Computed values

reaction intermediate for oxidation of the Si-Si bond in Si(SiH₃)(OH)₂-SiH₃ (silicon cluster) by aqueous HO₂⁻, 1 further explicit water, etchant at 1 mol/L, multistep oxidation; at this point: adduct | B3LYP-D4/C-PCM | length of the Si–Si bond to the leaving group: 2.369 Å
fifth transition state in the aqueous cleavage of the Si-Si bond of SiF3-Si(OH)3 (a cluster model of silicon) by F⁻, 3 further explicit waters, etchant at 1 mol/L, associative path; at this point: 2 H transfers | B3LYP-D4/C-PCM | length of the Si–Si bond to the leaving group: 4.394 Å | absolute value of the imaginary frequency: 846 cm^-1
the intermediate in the aqueous oxidation of the Si-Si bond of SiH2-SiH2 in the ring SiH2(SiH2)4 (a cluster model of amorphous silicon) by peracetic acid, 3 further explicit waters, etchant at 1 mol/L, multistep oxidation; at this point: adduct | B3LYP-D4/C-PCM | length of the Si–Si bond to the leaving group: 2.367 Å | silicon–oxygen distance in the new bond: 2.030 Å | angle between the newly formed bond and the leaving-group bond: 84 deg
TS1 of aqueous Si-Si oxidation by HO₂⁻ in the Si cluster model Si(SiH₃)F₂-SiH₃, 2 further explicit waters, etchant at 1 mol/L, multistep oxidation; at this point: Si-O forms | B3LYP-D4/C-PCM | length of the Si–Si bond to the leaving group: 2.369 Å | absolute value of the imaginary frequency: 62 cm^-1 | Si···O distance for the bond being formed: 2.530 Å | angle between the incoming and leaving groups at the reaction center: 178 deg
reactant complex of the gas-phase oxidative addition NbHCp2 + Si2H6 → NbH(SiH3)2Cp2, triplet | ωB97X-D3(BJ) | length of the Si-Si bond cleaved in the reaction: 2.33 Å | Mayer bond order of the silicon–silicon bond that breaks during the reaction: 0.94 | Nb···Si separation for the shorter bond made in the reaction: 4.00 Å | Nb-Si Mayer index, shorter of the reaction's new bonds: 0.04 | Nb–Si distance for the longer bond formed in the reaction: 4.15 Å | MBO of the longer Nb–Si bond formed by the reaction: 0.02
second transition state in the aqueous oxidation of the Si-Si bond of SiF2-Si on an edge of a ten-atom cage cut from silicon and capped with H, as on a (100) face (a cluster model of silicon) by peracetic acid with HF, 3 further explicit waters, etchant at 1 mol/L, its parts already together, multistep oxidation; at this point: Si-O forms, Si-Si breaks, O-O breaks and 2 H transfers | B3LYP-D4/C-PCM | length of the Si–Si bond to the leaving group: 2.435 Å | absolute value of the imaginary frequency: 401 cm^-1
intermediate in the aqueous oxidation of the Si-Si bond of SiF-Si across the dimer of a nine-atom cage cut from Si(100) and capped with H (a cluster model of silicon) by HO2⁻, 3 further explicit waters, etchant at 1 mol/L, multistep oxidation; at this point: adduct | B3LYP-D4/C-PCM | length of the Si–Si bond to the leaving group: 2.535 Å | silicon–oxygen distance in the new bond: 1.763 Å | angle between the newly formed bond and the leaving-group bond: 80 deg
second transition state (TS2) of Si–Si bond oxidation by H₂O₂ in water, SiH₂(SiH₃)–SiH₃ cluster model of Si, 6 further explicit waters, etchant at 1 mol/L, multistep oxidation; at this point: Si-O forms, Si-Si breaks, O-O breaks and H transfer | B3LYP-D4/C-PCM | length of the Si–Si bond to the leaving group: 2.462 Å | absolute value of the imaginary frequency: 553 cm^-1 | Si···O distance for the bond being formed: 2.602 Å | angle between the incoming and leaving groups at the reaction center: 42 deg
reaction intermediate for oxidation of the Si-Si bond in Si(OH)₃-SiH₂F (silicon cluster) by aqueous HO₂⁻, 3 further explicit waters, etchant at 1 mol/L, multistep oxidation; at this point: with the bond whole | B3LYP-D4/C-PCM | length of the Si–Si bond to the leaving group: 2.352 Å